InCuSiS$_4$ (#82)
functional: HSE06
calculated minimum vertical gap between the valence and conduction bands: 2.88 eV
calculated band gap including spin-orbit coupling: 2.75 eV
density ρ: 3.58 g cm⁻³
E$_{hull}$ (compound itself excluded from the hull): 5 meV atom⁻¹

LaCO (#12)
functional: HSE06
calculated minimum vertical gap between the valence and conduction bands: 4.34 eV

Ga$_2$SeS (#164)
functional: HSE06+D3
calculated minimum vertical gap between the valence and conduction bands: 2.25 eV
calculated band gap including spin-orbit coupling: 1.95 eV
density ρ: 4.68 g cm⁻³
E$_{hull}$ (compound itself excluded from the hull): 11 meV atom⁻¹

FeLiO$_2$ (#92)
functional: r2SCAN+U
calculated minimum vertical gap between the valence and conduction bands: 3.57 eV